[r2SCAN+rVV10] WCl5 adsorbed on bare Cu(111), coverage 1.14 per nm², intact: d_min(W_ads-Cu_surf) = 2.55 Å, d_min(Cl_ads-Cu_surf) = 2.35 Å, maximum adsorption-induced W–Cl bond length change = 0.274 Å